Simulation summary

Compound, Space group, Method, low-frequency dielectric constant
hexagonal NaSnP, "P63mc, hexagonal", r²SCAN, 13.6